formula; symmetry; case; functional; remark; result
trigonal MgSrS2O8; P-3m1; -; r2SCAN+rVV10; -; E_form -2.33 eV/atom
orthorhombic ordered ZrTe0.5Se0.5; Imma; -; HSE06; -; theoretical band gap 0.00 eV
monoclinic RuMnP4; P2/m; -; PBEsol; -; average volume per atom 13.6 Å^3/atom
tetragonal Mg2CaNAs; P4/mmm; -; PBEsol; -; "elastic tensor component C44 57.50 GPa; ν_VRH 0.179; longitudinal sound speed in the polycrystalline material 6.931 km/s; speed of sound (shear waves, polycrystal) 4.333 km/s; Debye temperature from elastic constants 553.5 K"
tetragonal SnSr4Te5; I4/mmm; [001] axis strained uniaxially by +0.75%; WC; -; "energy difference ΔE with respect to the unstrained lattice 0.588 meV per atom; uniaxial stress σ (positive in tension) 0.699 GPa"
tetragonal ordered Hf0.25Zr0.5Ti0.25O2; P-42m; -0.5% (100) biaxial strain; evGW@r2SCAN; -; theoretical band gap 6.20 eV
monoclinic ordered CdBr0.75Cl1.25; Pm; -; r2SCAN+D3(BJ); -; "highest zone-center phonon frequency of the computed cell 229.5 cm-1; ΔH_mix relative to CdBr2 (R-3m) and CdCl2 (R-3m) 3.085 meV per atom"
rhombohedral SnCdPb2Te4; R3m; -; r²SCAN; without LO-TO splitting; ω_max(Γ) 129 cm-1